Simulation summary

According to HSE06+D3(BJ)-ATM, a neutral interstitial oxygen atom in Y2ScGaN4 (R3m) (32-atom simulation cell) has a calculated width of the largest electronic gap close to EF of 1.581 eV and a calculated gap between the highest occupied and lowest unoccupied levels of 1.581 eV.
According to DFT-PBEsol, a neutral C-on-Al antisite (4-fold site) in rhombohedral Al4C3 (R-3m) (under -1.5% of biaxial strain in the (0001) plane, 28-atom cell) has an average displacement of first-nearest-neighbor atoms away from the defect site of 0.007 angstrom and a maximum host-atom displacement Δr_max of 0.538 angstrom.
At the DFT-PBEsol level, a neutral vacant tellurium site in cubic germanium(II) telluride (32-atom simulation cell) (remark: doubtful) shows a density of electronic states g(E) within roughly 0.4 eV on either side of the Fermi level of 0.229 states/eV per atom.
According to DFT-PBE, the chalcostibite copper antimony disulphide(010) surface (5.7 Å thick) has a mean NN distance of 2.299 angstrom, a z_max − z_min of the slab's atomic positions of 3.938 angstrom and a shortest interatomic distance of 2.232 angstrom.
At the DFT-r2SCAN level, LuCoMnSi2 (I-4m2) shows a density of electronic states g(E) within roughly 0.4 eV on either side of the Fermi level of 0.529 states/eV per atom, an electron spin polarization in an energy window around EF of 20.26 % and a largest on-site spin moment of 2.806 μ_B.
At the DFT-PBE level, ordered Si1.5Ge1.5N4 (Pm) shows an E_f of -0.55 eV atom⁻¹.
At the DFT-PBEsol level, PdNi (R-3m) shows a lattice parameter along the a axis of 2.651 angstrom and a c-axis lattice parameter of 12.51 angstrom.
According to DFT (LDA), PtCu3 (C2/m) has a density of electronic states g(E) within roughly 0.2 eV on either side of the Fermi level of 0.358 states/eV per atom and a Fermi-surface average of vF of 6.771 10⁵ m/s.
According to WC, the SrPtIn2(001) surface (Cmcm) (3.9 Å thick) has a WF of 3.44 eV.
According to SCAN, a neutral vacant oxygen site (site 1 of 3) in ordered Ge0.25Si0.75O2 (C2/m) (36-atom supercell, elemental reference states) (remark: doubtful: it includes the strain energy of another functional's geometry) has a formation energy of 5.73 eV.
According to WC, CrB-type calcium monosilicide (Cmcm) has a density of electronic states g(E) within roughly 0.2 eV on either side of the Fermi level of 0.460 states/eV per atom and a Fermi-surface average of vF of 3.738 10⁵ m/s.
According to DFT (LDA), CsPbBr2Cl (P4/mmm) has a conduction-band effective mass of 0.17 m0.